DFT results

| Compound | Case | Functional | Remark | Result |
|---|---|---|---|---|
| borophosphosilicate glass with three B and two P to 14 Si (modelled as Si28B6P4O75) | reaction P=O + H2 → P(H)-OH of one molecule with one P=O bond, at one 1.45 Å bond picked as typical, with the attacked P bonded to O at 1.45, O at 1.56, O at 1.56 and O at 1.58 Å, and the double bond's O to 1 P, at the transition state | r²SCAN+rVV10 | the glass is a bond-switching model | Bader effective charge of the P being attacked 3.70 e; double-bond O Bader charge -1.40 e; Bader charge on the attacking H atom of the molecule -0.51 e; AIM charge on the hydrogen atom being transferred 0.53 e |
| phosphosilicate glass (P/Si molar ratio 0.125, simulated as Si32P4O74) | reaction P-O + H2S → P-SH + H-O of one molecule with one P-O bond, at one 1.59 Å bond picked for a low transition state and for a low product, with the attacked P bonded to 4 O, and the leaving O to 1 P and 1 Si at an angle of 136° to the bond, before the molecule comes | r²SCAN+rVV10 | the glass is a bond-switching model | Bader effective charge of the P being attacked 3.76 e; Bader effective charge of the departing O atom -1.60 e |